Relaxed structures from a DFT study of these cases:
- an N vacancy with added 2 H near the interface of SiO2 on the polar faces of GaN
- an N vacancy near the interface of SiO2 on the polar faces of GaN

They can include metastable forms and reference structures, such as a clean host or a free molecule. Learned potentials proposed many of the starting structures, and made any amorphous part.

A periodic cell (Ga79H8N74O73Si33, net moment 1 μB), relaxed in r2SCAN:
267
Lattice="11.4786 0 0 -0.4415 11.4701 0 0.483 -0.349 25.1699" pbc="T T T"
N 2.301 8.877 0.43
N 8.462 7.232 0.511
N 4.6 11.144 0.588
N 9.385 4.211 0.696
N 6.254 4.913 0.737
N 3.228 5.765 0.709
N 0.119 6.507 0.712
N 5.416 8.045 0.676
N 1.892 0.491 0.849
N 1.017 3.501 0.844
N 10.714 9.592 0.822
N 7.728 10.384 0.832
N 10.321 1.217 0.9
N 7.204 1.956 0.885
N 4.117 2.757 0.958
Ga 10.258 7.765 1.248
Ga 4.077 9.38 1.204
Ga 3.728 0.915 1.333
Ga 8.019 5.461 1.264
Ga 1.883 7.091 1.254
Ga 7.203 8.58 1.318
Ga 1.032 10.119 1.317
Ga 6.764 0.143 1.369
Ga 8.983 2.46 1.43
Ga 2.77 4.03 1.433
Ga 11.127 4.767 1.357
Ga 5.003 6.235 1.361
Ga 0.569 1.737 1.495
Ga 5.889 3.218 1.516
Ga 9.46 10.919 1.485
N 1.909 7.078 3.235
N 10.262 7.808 3.238
N 4.103 9.349 3.206
N 6.766 0.154 3.331
N 3.694 0.924 3.316
N 11.157 4.755 3.315
N 8.072 5.526 3.255
N 4.998 6.288 3.303
N 7.202 8.568 3.271
N 1.034 10.102 3.276
N 0.595 1.715 3.415
N 8.964 2.47 3.383
N 5.885 3.223 3.43
N 2.778 4.013 3.367
N 9.429 10.879 3.409
Ga 1.928 0.413 3.948
Ga 3.227 5.81 3.941
Ga 0.134 6.556 3.891
Ga 8.519 7.293 3.929
Ga 5.426 8.082 3.91
Ga 2.363 8.843 3.919
Ga 10.753 9.574 3.937
Ga 4.558 11.111 3.944
Ga 10.301 1.202 4.014
Ga 7.205 1.93 4.004
Ga 4.1 2.711 3.987
Ga 1.011 3.51 3.995
Ga 9.389 4.27 3.959
Ga 6.326 5.03 3.972
Ga 7.646 10.348 3.96
N 1.92 0.42 5.9
N 7.199 1.944 5.944
N 4.106 2.726 5.936
N 1.015 3.502 5.932
N 9.395 4.272 5.915
N 6.322 5.035 5.923
N 3.247 5.808 5.889
N 0.149 6.558 5.862
N 8.526 7.305 5.897
N 5.448 8.08 5.881
N 2.374 8.85 5.878
N 10.766 9.594 5.891
N 7.653 10.353 5.916
N 4.57 11.118 5.906
N 10.307 1.195 5.961
Ga 3.682 0.923 6.535
Ga 0.615 1.702 6.549
Ga 8.965 2.477 6.539
Ga 5.884 3.247 6.547
Ga 2.784 4.033 6.528
Ga 11.168 4.784 6.531
Ga 1.916 7.071 6.522
Ga 10.3 7.822 6.517
Ga 1.049 10.113 6.542
Ga 9.428 10.855 6.534
Ga 6.774 0.156 6.567
Ga 8.074 5.533 6.574
Ga 5.004 6.31 6.568
Ga 7.204 8.579 6.556
Ga 4.135 9.34 6.561
N 6.794 0.161 8.525
N 3.69 0.933 8.481
N 0.634 1.704 8.517
N 8.959 2.474 8.476
N 5.886 3.26 8.501
N 2.773 4.054 8.462
N 11.163 4.784 8.481
N 5.02 6.31 8.537
N 1.927 7.075 8.459
N 10.295 7.841 8.47
N 7.224 8.579 8.53
N 4.164 9.336 8.516
N 1.068 10.126 8.5
N 9.446 10.852 8.485
N 8.066 5.523 8.551
Ga 10.299 1.193 9.027
Ga 4.085 2.757 9.04
Ga 7.195 1.969 9.131
Ga 1.027 3.529 9.105
Ga 9.412 4.239 9.127
Ga 0.161 6.583 9.086
Ga 8.552 7.308 9.111
Ga 10.795 9.605 9.148
Ga 4.57 11.133 9.144
Ga 1.961 0.416 9.164
Ga 6.29 5.022 9.225
Ga 3.241 5.817 9.169
Ga 5.476 8.074 9.234
Ga 2.388 8.836 9.155
Ga 7.694 10.358 9.168
H 8.582 7.226 10.798
N 10.316 1.195 10.939
N 4.019 2.803 10.923
N 0.139 6.598 10.987
N 7.178 2.002 11.092
N 0.979 3.521 11.08
N 9.417 4.18 11.072
N 3.247 5.821 11.092
N 2.392 8.841 11.066
N 10.856 9.62 11.097
N 7.75 10.394 11.13
N 4.562 11.187 11.08
N 5.517 8.051 11.216
N 1.985 0.458 11.256
N 6.236 4.981 11.28
Ga 0.571 1.706 11.456
Ga 6.778 0.227 11.702
Ga 3.797 1.076 11.71
Ga 8.992 2.368 11.713
Ga 5.725 3.123 11.725
Ga 11.167 4.843 11.67
Ga 9.562 10.904 11.722
Ga 2.758 4.055 11.765
Ga 1.925 7.072 11.803
Ga 10.523 7.884 11.838
Ga 8.013 5.166 11.851
Ga 4.084 9.405 11.877
Ga 1.14 10.092 11.874
Ga 4.916 6.325 11.99
Ga 6.962 8.916 12.065
H 9.635 7.853 13.072
O 4.887 2.067 13.194
O 10.705 -0.041 13.341
H 2.72 3.962 13.283
H 1.738 6.969 13.309
O 6.623 -0.159 13.438
O 11.13 5.311 13.41
O 8.954 1.935 13.468
O 8.448 5.528 13.506
O 1.365 9.693 13.631
O 4.767 6.362 13.813
O 7.346 8.987 13.806
Si 9.744 0.814 14.345
Si 9.841 5.394 14.347
Si 6.954 10.412 14.526
Si 4.917 2.444 14.806
O 6.091 3.591 14.882
Si 2.292 9.474 14.925
O 3.145 8.095 14.971
O 3.368 10.703 14.975
O 8.277 11.214 15.026
Si 3.896 6.673 15.149
O 3.452 2.959 15.26
O 9.833 4.066 15.257
O 2.755 5.506 15.354
O 9.825 6.678 15.356
O 10.632 1.561 15.479
O 5.318 1.204 15.748
O 0.88 3.532 15.745
O 5.898 10.221 15.741
Si 2.419 4.028 15.926
Si 10.828 3.071 16.045
O 7.475 5.707 16.023
Si 4.559 11.099 16.002
Si 6.811 4.217 16.209
O 1.421 9.522 16.274
Si 8.634 6.805 16.444
O 4.79 6.747 16.544
O 8.232 8.379 16.63
O 7.825 3.125 16.824
O 10.426 9.881 16.909
O 5.613 4.398 17.289
O 2.642 4.04 17.507
Si 0.433 9.588 17.518
Si 8.956 9.55 17.509
O 4.063 10.827 17.51
O 10.319 3.112 17.604
O 7.977 10.821 17.739
Si 5.268 5.883 17.855
O 9.153 6.352 17.91
Si 8.771 3.051 18.148
O 0.476 8.175 18.337
O 0.889 10.797 18.521
O 6.614 6.353 18.684
O 8.501 1.68 18.942
Si 2.724 4.824 18.9
O 4.058 5.755 18.918
Si 4.766 -0.193 19.042
O 9.307 9.076 19.026
Si 7.91 0.183 19.051
O 8.335 4.263 19.15
O 1.436 5.78 19.113
Si 8.138 5.877 19.085
O 6.32 0.193 19.171
O 3.924 1.166 19.312
Si 0.963 7.253 19.579
O 2.803 3.637 19.977
O 3.913 10.035 20.016
Si 1.118 -0.179 20.06
O 1.589 1.346 20.348
Si 3.05 2.087 20.325
O 2.243 7.965 20.263
Si 9.375 10.014 20.357
O 8.041 10.918 20.387
O 10.595 11.075 20.411
O 8.587 6.545 20.483
O 11.224 7.032 20.648
Si 2.784 9.328 20.946
O 1.543 10.362 21.057
Si 9.772 7.293 21.3
O 9.518 8.883 21.486
O 3.907 2.204 21.692
O 5.348 0.06 22.311
O 3.216 8.933 22.468
Si 4.823 1.492 22.797
O 9.67 6.725 22.842
O 5.736 8.977 23.385
O 4.923 4.488 23.498
O 11.08 4.581 23.537
O 1.097 7.669 23.519
O 9.776 2.235 23.618
O 6.043 2.255 23.558
O 8.368 4.419 23.626
O 2.331 5.071 23.552
O 1.131 1.215 23.728
O 6.981 6.578 23.651
O 7.796 -0.233 23.789
O 4.286 6.929 23.793
O 8.334 8.649 23.82
Si 2.271 8.718 23.785
Ga 5.608 10.719 23.752
O 9.923 10.668 23.812
Ga 0.757 5.912 23.918
Si 8.536 7.063 23.942
O 1.63 10.22 23.878
O 3.713 1.032 23.96
Si 9.797 3.777 24.04
Ga 6.607 4.02 23.954
Ga 10.866 0.909 24.094
Si 3.782 5.404 24.08
Si 5.743 7.58 24.074
Si 8.455 10.186 24.23
Si 2.314 0.296 24.26
H 7.662 1.577 25.029
H 1.509 3.1 24.99
H 11.144 9.362 24.974
H 4.681 2.437 25.113

A periodic cell (Ga79H8N74O73Si33, net moment 1 μB), relaxed in r2SCAN:
267
Lattice="11.4786 0 0 -0.4415 11.4701 0 0.483 -0.349 25.1699" pbc="T T T"
N 2.292 8.855 0.435
N 8.452 7.21 0.505
N 4.587 11.118 0.59
N 9.375 4.189 0.693
N 6.242 4.89 0.74
N 3.214 5.742 0.708
N 0.111 6.487 0.709
N 5.404 8.021 0.677
N 1.879 0.466 0.849
N 1.006 3.477 0.843
N 10.703 9.568 0.822
N 7.715 10.36 0.831
N 10.31 1.194 0.899
N 7.19 1.93 0.883
N 4.099 2.732 0.96
Ga 10.247 7.741 1.25
Ga 4.065 9.355 1.214
Ga 3.713 0.889 1.34
Ga 8.008 5.439 1.262
Ga 1.873 7.068 1.263
Ga 7.191 8.556 1.318
Ga 1.021 10.095 1.323
Ga 6.75 0.118 1.373
Ga 8.969 2.435 1.425
Ga 2.756 4.008 1.438
Ga 11.118 4.746 1.354
Ga 4.988 6.212 1.364
Ga 0.559 1.714 1.498
Ga 5.872 3.19 1.513
Ga 9.448 10.894 1.485
N 1.891 7.053 3.244
N 10.246 7.78 3.239
N 4.084 9.322 3.213
N 6.746 0.123 3.331
N 3.677 0.894 3.32
N 11.146 4.731 3.309
N 8.052 5.498 3.252
N 4.974 6.264 3.303
N 7.184 8.54 3.27
N 1.019 10.073 3.282
N 0.581 1.688 3.416
N 8.945 2.439 3.375
N 5.861 3.191 3.424
N 2.762 3.989 3.371
N 9.414 10.848 3.407
Ga 9.378 4.239 3.944
Ga 0.117 6.529 3.901
Ga 8.501 7.267 3.926
Ga 5.406 8.055 3.916
Ga 2.346 8.816 3.936
Ga 10.739 9.545 3.943
Ga 1.912 0.383 3.957
Ga 10.285 1.174 4.011
Ga 7.184 1.901 3.998
Ga 4.077 2.682 3.995
Ga 0.995 3.485 3.999
Ga 6.297 4.999 3.959
Ga 3.207 5.784 3.957
Ga 7.629 10.321 3.96
Ga 4.539 11.082 3.957
N 1.901 0.386 5.905
N 7.17 1.911 5.934
N 4.072 2.692 5.943
N 0.995 3.476 5.933
N 9.388 4.234 5.892
N 6.277 4.998 5.902
N 3.218 5.781 5.907
N 0.126 6.53 5.874
N 8.502 7.273 5.895
N 5.425 8.05 5.886
N 2.355 8.819 5.897
N 10.75 9.56 5.897
N 7.633 10.324 5.913
N 4.546 11.085 5.918
N 10.289 1.163 5.952
Ga 0.599 1.674 6.547
Ga 8.939 2.444 6.516
Ga 5.852 3.21 6.543
Ga 11.152 4.753 6.542
Ga 8.04 5.475 6.513
Ga 1.889 7.045 6.548
Ga 10.275 7.793 6.523
Ga 9.41 10.824 6.531
Ga 6.752 0.124 6.574
Ga 3.658 0.888 6.557
Ga 2.757 4.003 6.551
Ga 4.978 6.283 6.58
Ga 7.179 8.554 6.553
Ga 4.117 9.308 6.588
Ga 1.031 10.083 6.564
N 8.923 2.44 8.442
N 6.773 0.122 8.53
N 3.662 0.894 8.505
N 0.617 1.675 8.5
N 5.845 3.215 8.491
N 2.736 4.025 8.489
N 11.148 4.756 8.5
N 8.013 5.43 8.455
N 4.987 6.288 8.549
N 1.885 7.053 8.493
N 10.246 7.812 8.494
N 7.208 8.553 8.531
N 4.152 9.299 8.547
N 1.05 10.096 8.524
N 9.432 10.826 8.475
Ga 10.281 1.18 8.993
Ga 8.485 7.205 8.997
Ga 7.166 1.935 9.125
Ga 4.052 2.722 9.056
Ga 0.996 3.469 9.148
Ga 9.38 4.197 9.08
Ga 0.115 6.567 9.123
Ga 1.924 0.399 9.208
Ga 6.245 4.974 9.205
Ga 3.208 5.792 9.192
Ga 2.375 8.813 9.19
Ga 10.772 9.59 9.166
Ga 7.689 10.337 9.183
Ga 4.552 11.1 9.172
Ga 5.479 8.044 9.287
H 8.318 6.745 10.636
N 10.263 1.246 10.872
N 3.99 2.787 10.94
N 9.385 4.182 11.031
N 0.006 6.644 11.043
N 7.144 1.978 11.079
N 0.928 3.464 11.143
N 3.197 5.823 11.124
N 2.413 8.813 11.11
N 10.86 9.662 11.127
N 7.776 10.415 11.145
N 4.557 11.157 11.116
N 1.958 0.449 11.271
N 6.201 4.95 11.256
N 5.649 8.041 11.261
Ga 11.118 4.832 11.552
Ga 6.782 0.177 11.709
Ga 3.774 1.052 11.713
Ga 0.475 1.616 11.659
Ga 8.937 2.396 11.666
Ga 5.712 3.11 11.726
Ga 8.008 5.316 11.672
Ga 9.581 10.985 11.654
Ga 2.727 4.032 11.779
Ga 1.839 7.08 11.777
Ga 10.091 7.973 11.782
Ga 4.186 9.345 11.912
Ga 1.153 10.074 11.888
Ga 4.926 6.333 11.97
Ga 7.38 8.72 12.065
O 10.965 0.342 13.183
O 4.86 2.111 13.214
H 2.649 3.982 13.303
H 1.613 6.896 13.315
O 8.509 5.534 13.376
O 6.718 0.074 13.488
O 9.047 2.095 13.454
O 11.156 5.356 13.452
H 0.458 5.949 13.615
O 1.4 9.761 13.666
O 4.765 6.318 13.803
O 7.221 9.061 13.831
Si 9.868 0.965 14.268
Si 9.749 5.455 14.366
Si 7.028 10.53 14.477
Si 4.916 2.507 14.808
O 8.504 11.201 14.799
O 6.098 3.65 14.878
O 3.179 8.12 14.896
Si 2.369 9.524 14.921
O 3.486 10.715 14.972
Si 3.919 6.705 15.124
O 3.456 3.042 15.271
O 9.845 4.14 15.255
O 9.806 6.774 15.303
O 2.734 5.585 15.375
O 10.664 1.654 15.502
O 5.294 1.301 15.8
O 0.881 3.647 15.755
O 6.061 10.43 15.784
Si 2.436 4.1 15.947
O 7.505 5.771 15.965
Si 4.642 11.176 16.016
Si 10.845 3.159 16.07
Si 6.821 4.282 16.19
O 1.535 9.55 16.299
Si 8.629 6.893 16.429
O 4.808 6.808 16.523
O 8.268 8.465 16.635
O 7.849 3.206 16.813
O 10.517 9.888 16.878
O 5.643 4.476 17.285
O 2.657 4.098 17.525
Si 0.514 9.599 17.517
Si 9.042 9.621 17.497
O 4.122 10.844 17.509
O 10.329 3.214 17.618
O 8.114 10.932 17.709
Si 5.286 5.961 17.842
O 9.169 6.402 17.873
Si 8.775 3.133 18.15
O 0.531 8.177 18.32
O 0.942 10.804 18.536
O 6.638 6.449 18.645
O 8.513 1.763 18.942
Si 2.77 4.869 18.923
O 4.085 5.829 18.911
Si 4.831 -0.185 19.042
Si 7.981 0.243 19.029
O 9.381 9.145 19.016
O 6.392 0.191 19.141
O 8.329 4.343 19.146
Si 8.152 5.956 19.065
O 1.474 5.802 19.174
O 3.999 1.179 19.327
Si 0.994 7.287 19.597
O 2.909 3.671 19.978
O 3.98 10.041 20.018
Si 1.183 -0.135 20.063
O 1.637 1.403 20.299
Si 3.113 2.111 20.319
O 2.258 8.025 20.276
Si 9.437 10.067 20.359
O 8.113 10.985 20.366
O 10.668 11.111 20.438
O 8.6 6.628 20.454
O 11.237 7.079 20.645
Si 2.838 9.371 20.963
O 1.636 10.449 21.073
Si 9.786 7.339 21.301
O 9.542 8.93 21.487
O 3.927 2.206 21.709
O 5.353 0.045 22.314
O 3.237 8.947 22.486
Si 4.827 1.471 22.812
O 9.663 6.731 22.823
O 5.738 8.954 23.385
O 4.921 4.472 23.496
O 11.065 4.579 23.532
O 2.326 5.04 23.548
O 1.116 7.641 23.5
O 6.04 2.234 23.58
O 9.776 2.222 23.61
O 8.361 4.406 23.622
O 6.974 6.56 23.648
O 1.124 1.191 23.723
O 7.785 -0.253 23.788
O 4.273 6.91 23.791
O 8.329 8.633 23.812
Si 2.275 8.7 23.789
Ga 5.597 10.693 23.761
O 9.912 10.653 23.813
Ga 0.759 5.892 23.92
Si 8.528 7.047 23.935
O 1.61 10.192 23.881
O 3.705 1 23.957
Si 9.79 3.762 24.038
Ga 6.602 4.004 23.962
Ga 10.858 0.892 24.096
Si 3.774 5.381 24.081
Si 5.733 7.558 24.075
Si 8.445 10.167 24.23
Si 2.303 0.27 24.26
H 7.643 1.549 25.027
H 1.502 3.073 24.989
H 11.137 9.34 24.975
H 4.66 2.413 25.115

A periodic cell (Ga79H8N74O73Si33, net moment 1 μB), relaxed in r2SCAN:
267
Lattice="11.4786 0 0 -0.4415 11.4701 0 0.483 -0.349 25.1699" pbc="T T T"
N 2.299 8.882 0.423
N 8.459 7.239 0.505
N 4.601 11.15 0.584
N 9.384 4.217 0.686
N 6.253 4.919 0.729
N 3.226 5.771 0.705
N 0.117 6.513 0.709
N 5.414 8.053 0.673
N 1.892 0.494 0.838
N 1.016 3.507 0.834
N 10.713 9.6 0.813
N 7.727 10.39 0.823
N 10.32 1.22 0.891
N 7.203 1.96 0.877
N 4.118 2.762 0.95
Ga 10.258 7.773 1.247
Ga 4.075 9.387 1.205
Ga 3.727 0.921 1.332
Ga 8.019 5.466 1.261
Ga 1.881 7.097 1.255
Ga 7.202 8.588 1.319
Ga 1.031 10.125 1.316
Ga 6.765 0.149 1.372
Ga 8.983 2.466 1.423
Ga 2.769 4.034 1.427
Ga 11.125 4.773 1.355
Ga 5.003 6.242 1.359
Ga 0.569 1.743 1.486
Ga 5.89 3.223 1.511
Ga 9.458 10.923 1.485
N 8.074 5.535 3.247
N 1.908 7.09 3.232
N 10.261 7.819 3.233
N 4.105 9.359 3.206
N 6.77 0.16 3.333
N 3.696 0.932 3.309
N 11.159 4.766 3.309
N 5.001 6.301 3.3
N 7.204 8.578 3.269
N 1.032 10.11 3.273
N 0.596 1.724 3.401
N 8.967 2.478 3.37
N 5.889 3.231 3.421
N 2.781 4.023 3.358
N 9.429 10.885 3.405
Ga 1.927 0.423 3.943
Ga 3.229 5.821 3.935
Ga 0.131 6.568 3.893
Ga 8.521 7.301 3.928
Ga 5.43 8.094 3.915
Ga 2.363 8.855 3.92
Ga 10.752 9.581 3.946
Ga 4.56 11.122 3.947
Ga 10.303 1.211 4.009
Ga 7.212 1.94 4.001
Ga 4.104 2.721 3.98
Ga 1.013 3.519 3.988
Ga 9.391 4.276 3.956
Ga 6.329 5.039 3.968
Ga 7.651 10.353 3.97
N 1.92 0.434 5.887
N 10.312 1.207 5.947
N 7.211 1.956 5.939
N 4.113 2.74 5.924
N 1.021 3.515 5.917
N 9.401 4.279 5.905
N 6.325 5.047 5.914
N 3.25 5.826 5.88
N 0.144 6.576 5.861
N 8.528 7.313 5.89
N 5.459 8.098 5.89
N 2.377 8.868 5.88
N 10.763 9.601 5.899
N 7.661 10.357 5.927
N 4.572 11.134 5.911
Ga 3.674 0.945 6.529
Ga 0.616 1.717 6.549
Ga 8.98 2.485 6.547
Ga 5.893 3.257 6.539
Ga 2.789 4.046 6.517
Ga 11.174 4.794 6.525
Ga 1.914 7.085 6.509
Ga 10.286 7.83 6.542
Ga 1.046 10.134 6.543
Ga 9.437 10.879 6.549
Ga 6.786 0.169 6.559
Ga 8.083 5.543 6.572
Ga 5.009 6.323 6.558
Ga 7.224 8.578 6.581
Ga 4.139 9.354 6.559
N 2.789 4.076 8.442
N 1.927 7.095 8.447
N 6.808 0.177 8.516
N 3.677 0.966 8.473
N 0.643 1.724 8.492
N 8.982 2.476 8.481
N 5.9 3.267 8.491
N 11.177 4.797 8.465
N 8.072 5.516 8.527
N 5.027 6.335 8.529
N 10.271 7.845 8.499
N 4.164 9.361 8.538
N 1.062 10.155 8.497
N 9.456 10.887 8.495
N 7.251 8.572 8.566
Ga 4.095 2.786 9.03
Ga 10.344 1.224 9.099
Ga 7.221 1.984 9.126
Ga 1.042 3.53 9.11
Ga 9.432 4.241 9.118
Ga 3.244 5.834 9.15
Ga 0.158 6.593 9.074
Ga 2.356 8.857 9.116
Ga 10.785 9.619 9.141
Ga 4.575 11.195 9.084
Ga 1.938 0.459 9.211
Ga 6.296 5.032 9.203
Ga 5.5 8.085 9.211
Ga 7.711 10.369 9.169
Ga 8.55 7.268 9.278
N 4.067 2.852 10.917
N 10.357 1.263 10.997
N 1.029 3.579 11.034
N 0.165 6.639 10.975
N 4.567 11.243 11.046
N 7.19 2.018 11.093
N 9.415 4.251 11.07
N 3.269 5.868 11.069
N 2.381 8.869 11.066
N 10.853 9.648 11.083
N 7.759 10.429 11.117
N 1.993 0.486 11.237
N 6.294 5.056 11.257
N 5.479 8.141 11.269
Ga 8.153 5.672 11.474
Ga 4.105 9.458 11.451
Ga 11.2 4.853 11.597
Ga 6.798 0.255 11.704
Ga 3.773 1.133 11.687
Ga 9.005 2.448 11.722
Ga 5.788 3.2 11.681
Ga 2.77 4.09 11.732
Ga 9.569 10.962 11.689
Ga 1.923 7.075 11.791
Ga 10.497 7.906 11.802
Ga 0.593 1.811 11.856
Ga 1.116 10.153 11.856
Ga 4.933 6.329 11.956
Ga 6.969 9.005 12.129
H 9.717 7.867 13.106
O 4.936 1.986 13.161
O 6.051 10.752 13.241
H 2.829 4.023 13.254
H 1.772 6.945 13.298
O 8.804 1.845 13.441
O 11.098 5.336 13.354
O 8.425 5.454 13.431
O 10.06 11.234 13.423
O 1.36 9.634 13.589
O 4.808 6.344 13.804
O 7.431 8.775 13.878
H 7.671 5.687 14.008
Si 9.593 0.74 14.334
Si 9.884 5.357 14.343
Si 6.895 10.184 14.54
Si 4.91 2.358 14.763
O 6.067 3.529 14.878
O 3.136 8.043 14.936
Si 2.252 9.411 14.896
O 3.33 10.64 14.94
O 8.037 11.219 15.019
Si 3.886 6.616 15.117
O 3.449 2.864 15.247
O 9.831 4.019 15.209
O 2.76 5.428 15.307
O 9.768 6.639 15.329
O 10.493 1.489 15.473
O 5.349 1.097 15.673
O 0.861 3.433 15.707
O 5.803 10.051 15.725
Si 2.405 3.946 15.881
O 7.436 5.654 15.903
Si 10.8 2.986 16.007
Si 4.518 11.014 15.975
Si 6.772 4.15 16.202
O 1.385 9.446 16.247
Si 8.584 6.757 16.427
O 4.765 6.689 16.529
O 8.184 8.321 16.633
O 7.822 3.104 16.813
O 10.387 9.815 16.884
O 5.597 4.351 17.289
O 2.614 3.997 17.465
Si 0.4 9.538 17.494
Si 8.924 9.497 17.502
O 4.016 10.793 17.486
O 10.305 3.077 17.573
O 7.942 10.764 17.718
Si 5.23 5.835 17.848
O 9.101 6.253 17.866
Si 8.767 3.004 18.139
O 0.443 8.135 18.327
O 0.855 10.76 18.481
O 6.592 6.297 18.659
O 8.486 1.624 18.909
Si 2.68 4.77 18.865
O 4.021 5.697 18.903
Si 4.731 -0.228 19.019
Si 7.879 0.134 19.027
O 9.273 9.021 19.014
O 6.289 0.152 19.133
O 1.399 5.736 19.071
Si 8.111 5.814 19.083
O 8.32 4.202 19.156
O 3.9 1.137 19.282
Si 0.943 7.208 19.562
O 2.745 3.584 19.94
Si 1.087 -0.232 20.029
O 3.875 10.004 19.994
O 2.239 7.905 20.231
O 1.575 1.283 20.338
Si 3.025 2.044 20.308
Si 9.346 9.973 20.338
O 8.005 10.868 20.363
O 10.558 11.043 20.362
O 8.578 6.508 20.456
O 11.209 6.989 20.635
Si 2.756 9.276 20.923
O 1.487 10.278 21.013
Si 9.758 7.257 21.29
O 9.506 8.849 21.466
O 3.899 2.186 21.659
O 5.333 0.052 22.306
O 3.198 8.898 22.441
Si 4.817 1.491 22.781
O 9.647 6.707 22.83
O 5.724 8.982 23.38
O 6.042 2.258 23.525
O 4.916 4.488 23.492
O 11.074 4.591 23.525
O 2.328 5.08 23.545
O 1.081 7.677 23.518
O 9.782 2.241 23.604
O 8.362 4.413 23.615
O 6.975 6.585 23.647
O 1.129 1.213 23.715
O 7.793 -0.231 23.773
O 4.283 6.932 23.789
Si 2.267 8.716 23.777
O 8.336 8.655 23.805
Ga 5.604 10.725 23.753
O 9.919 10.673 23.793
O 3.707 1.054 23.948
Ga 6.602 4.02 23.95
Ga 0.755 5.916 23.921
Si 8.528 7.069 23.941
O 1.654 10.229 23.851
Si 9.794 3.781 24.032
Ga 10.864 0.911 24.09
Si 3.779 5.408 24.079
Si 5.738 7.587 24.074
Si 8.454 10.191 24.222
Si 2.317 0.303 24.252
H 7.662 1.577 25.02
H 1.509 3.109 24.98
H 11.142 9.369 24.966
H 4.676 2.441 25.104
